Simulation summary

compound & case & functional & remark & result \\
\hline
Mo (110), bare & reaction BuPO3H2 → PC4H11O2* + O* (BuPO3H2 = butylphosphonic acid), supercell area of 1.12 nm² & optB88-vdW//r2SCAN+rVV10 & not checked against measurements & reaction energy (from the separated reactants to the adsorbed products, with the surface annealed) -3.33 eV \\
α-AlF3(01-12) with one added AlF3 unit & ligand transfer F* + SiCl4 → Cl* + SiFCl3, which hands Cl to the added Al atom (originally bonded to 5 F; already with 2 Cl in place of as many F), 1.92 nm² cell & RPBE//r2SCAN+rVV10 & not checked against measurements; other bonds change too & reaction energy (from the separated reactants to the adsorbed products, before desorption) 0.44 eV \\
OSG network (SiCOH) of composition Si$_{22}$C$_{22}$O$_{33}$H$_{66}$ with as many CH3 groups as silicon atoms & reaction Si-O + HCl → Si-Cl + H-O of one molecule with one Si-O bond, site selected as typical, Si–O distance 1.61 Å, first shell of 3 O and 1 C for the attacked Si and 2 Si for the leaving O, Si–O–Si = 149° & rev-vdW-DF2 on r2SCAN+rVV10 geometries & the same calculation in r2SCAN+rVV10 missed its lab check on reaction energies; the glass is a bond-switching model & reaction energy (from the free gas and the empty glass, negative if favourable) 0.43 eV \\
bare Cu(111) & etch step Cl2(g) → 2 Cl (each on 3 Cu) (Cl2 breaking its Cl-Cl bond), 0.88 nm² cell & rev-vdW-DF2//r2SCAN+rVV10 & not checked against measurements & reaction energy (from the separated reactants to the product) -3.84 eV \\
amorphous Si$_3$N$_4$ with F and NH surface densities of 4.3 and 4.3 nm⁻², respectively & reaction Hf(NMe2)4 → Hf(NMe2)3* + NMe2* (opening one of the surface's Si-N bonds; Hf(NMe2)4 = tetrakis(dimethylamido)hafnium), supercell area of 1.16 nm² & r2SCAN+rVV10 & not checked against measurements; its edge-sharing tetrahedra may be unusually reactive; one patch of a glass that a learned potential made; the slab has a lower form & reaction energy (from the separated reactants to the adsorbed products) -1.42 eV \\
W (110), bare & reaction [CH2O]* + Mo(NtBu)2(NMe2)2 → NMe2* + [CH2O]Mo(NtBu)2(NMe2)* (Mo(NtBu)2(NMe2)2 = bis(tert-butylimido)bis(dimethylamido)molybdenum) at a full inhibitor layer of trimethoxy(propyl)silane (bound by Si(nPr)(OMe)3 → SiC5H13O2* + CH2O* + ½ H2; 2.0 per nm²), less one molecule per cell,, supercell area of 1.48 nm² & r2SCAN+rVV10 & not checked against measurements; the reference layer relaxed to a lower form & reaction energy (from the separated reactants to the adsorbed products) -1.75 eV \\
Si(111) with one H on each top Si atom & etch step (*Si)GeBr3 → *SiBr + GeBr2(g) (GeBr2 leaving), cell area 1.15 nm² & RPBE//r2SCAN+rVV10 & not checked against measurements & reaction energy (to the adsorbed products, before desorption) -0.08 eV \\
the reaction RuO(chd)* → RuO* + chd* on Ru(10-11) & chd: 1,3-cyclohexadiene & rev-vdW-DF2 & this method puts whole depositions too far uphill & reaction energy (each species adsorbed separately) -0.20 eV \\
fluorinated β-Ga2O3(010), with 11.6 F per nm² & ligand transfer F* + AlCl(CH3)2 → Cl* + AlF(CH3)2, which hands Cl to a top Ga atom (originally bonded to 3 F and 2 O; already with 2 Cl in place of as many F), 1.37 nm² cell & HSE06-D3(BJ)//r2SCAN+rVV10 & not checked against measurements; other bonds change too; the surface is metastable, as it has a lower form & reaction energy (from the separated reactants to the adsorbed products, before desorption) -1.70 eV \\
hydroxylated HfO$_2$ (monoclinic) ($\bar{1}$11), 2.3 terminal + 2.3 bridging OH/nm^2 & reaction O-H* + O-Hf(NEt2)3* → (O)2Hf(NEt2)2* + HNEt2 (later ligand exchange; following O-H* + Hf(NEt2)4 → O-Hf(NEt2)3* + HNEt2; the grafted Hf is bonded to two O of the surface), surface supercell of 1.31 nm² & HSE06-D3(BJ)//r2SCAN+rVV10 & not checked against measurements & reaction energy (to the separated products) 1.25 eV; reaction energy (to the separated products, at the best site found) 0.58 eV; reaction energy (to the adsorbed products, before desorption) 0.32 eV; desorption energy of the gaseous product 0.94 eV \\
the reaction Ni(acac)* + O* → Ni(CH3C(O)CHC(CH2)O)* + OH* on Ni(111) & acac: acetylacetonate & optB88-vdW//rev-vdW-DF2 & this method puts whole depositions too far uphill & reaction energy (each species adsorbed separately) 0.02 eV \\
elementary step HCHO* + * → CH$_2$* + O* on CoSi$_2$(111) with Si termination & - & RPBE//rev-vdW-DF2 & not checked against measurements & reaction energy (each species adsorbed separately) -0.48 eV \\
dissociation of adsorbed CH$_2$F$_2$ into adsorbed CHF$_2$ and H on Rh(111) & - & r2SCAN+rVV10//rev-vdW-DF2 & not checked against measurements; the slab's lower magnetic state isn't used & reaction energy (each species adsorbed separately) -0.40 eV \\
the reaction H2* + F* → HF* + H* on Mo/Si-terminated tetragonal MoSi2(110) & - & rev-vdW-DF2 & not checked against measurements & reaction energy (each species adsorbed separately) 1.07 eV \\
H atom transfer from adsorbed CH$_3$CHCH to the Si-terminated C54-TiSi$_2$(111) surface, leaving CH$_2$CHCH* & - & RPBE//rev-vdW-DF2 & not checked against measurements & reaction energy (each species adsorbed separately) 0.32 eV \\
a-SiO$_2$ slab with 4.1 surface OH per nm² & reaction [C5H13O2Si]* + Ru(chd)(CO)3 → [C5H13O2Si]Ru(chd)(CO)2* + CO (Ru(chd)(CO)3 = tricarbonyl(1,3-cyclohexadiene)ruthenium) at a full inhibitor layer of trimethoxy(propyl)silane (bound by Si(nPr)(OMe)3 + H* → SiC5H13O2* + CH4O; 2.8 per nm²), less one molecule per cell,, supercell area of 1.45 nm² & rev-vdW-DF2//r2SCAN+rVV10 & not checked against measurements; one patch of a glass that a learned potential made; the separated products may be too high; the slab has a lower form & reaction energy (from the separated reactants to the separated products) 1.01 eV \\
a-Al$_2$O$_3$ slab with 7.2 surface OH per nm² & reaction Mo(MeCp)(CO)2(NO) → Mo(MeCp)(CO)(NO)* + CO (Mo(MeCp)(CO)2(NO) = dicarbonyl(methylcyclopentadienyl)(nitrosyl)molybdenum) at a full inhibitor layer of bis(dimethylamino)dimethylsilane (bound by SiMe2(NMe2)2 + H* → SiC4H12N* + C2H7N; 1.8 per nm²), supercell area of 1.11 nm² & HSE06-D3(BJ)//r2SCAN+rVV10 & not checked against measurements; one patch of a glass that a learned potential made; the slab has a lower form & reaction energy (from the separated reactants to the adsorbed products) 0.57 eV; reaction energy (from the separated reactants to the separated products) 0.75 eV \\
SiH$_3$* dissociation to SiH$_2$* + H* on Si-terminated IrSi(011) (cell axes ordered b < a < c) & - & r2SCAN+rVV10//rev-vdW-DF2 & not checked against measurements & reaction energy (each species adsorbed separately) -0.39 eV \\
otherwise clean GaN(10-10) & reaction CH3* + H* → CH4(g) (recombinative desorption) at two bonded surface atoms (Sc-CH3 and N-H), 1.32 nm² cell & HSE06-D3(BJ)//r2SCAN+rVV10 & not checked against measurements & reaction energy (to the separated products) 0.77 eV \\
SiCl2CH3(a) → SiClCH3(a) + Cl(a) on the Si-terminated (10-12) face of TaSi2 & - & optB88-vdW//rev-vdW-DF2 & not checked against measurements & reaction energy (each species adsorbed separately) -0.25 eV \\
dissociation of adsorbed SiH$_2$F into adsorbed SiH$_2$ and an adsorbed F atom on Si-terminated MnP-type RhSi(011) (axes b < a < c) & - & rev-vdW-DF2 & not checked against measurements & reaction energy (each species adsorbed separately) -0.22 eV \\
amorphous SiCN:H dielectric whose H atomic fraction is 39% (represented by Si$_{36}$N$_{22}$C$_{28}$H$_{54}$) & reaction Si-H + HBr → Si-Br + H2 of one molecule with one Si-H bond, lowest of all such bonds tested & rev-vdW-DF2 on r2SCAN+rVV10 geometries & the same calculation in r2SCAN+rVV10 missed its lab check on reaction energies; the glass is a bond-switching model & reaction energy (from the free gas and the empty glass, with the by-product removed to the gas, negative if favourable) -1.17 eV \\
bond cleavage in CHNH* yielding CNH* and H* on the Mo/N-terminated (001) facet of β-phase Mo$_2$N & - & RPBE//rev-vdW-DF2 & not checked against measurements; the program warned about an electronic state & reaction energy (each species adsorbed separately) 0.12 eV \\
otherwise clean Si(001)-(2×1) surface & reaction H* + H* → H2(g) (recombinative desorption) at the two atoms of one dimer (Si-H and Ge-H), surface supercell of 2.36 nm² & RPBE//r2SCAN+rVV10 & not checked against measurements; other bonds change too; the surface rearranged as it relaxed & reaction energy (to the separated products) 1.17 eV; reaction energy (to the adsorbed products, before desorption) 1.19 eV; desorption energy of the gaseous product -0.02 eV \\
the reaction HCO* → CH* + O* on Si-terminated Mo3Si(110) & - & optB88-vdW//rev-vdW-DF2 & not checked against measurements & reaction energy (each species adsorbed separately) -0.88 eV \\
the reaction AlH(CH3)* → Al(CH3)* + H* on Al-terminated γ-TiAl(110) & - & RPBE//rev-vdW-DF2 & this method puts whole depositions too far uphill & reaction energy (each species adsorbed separately) -0.46 eV \\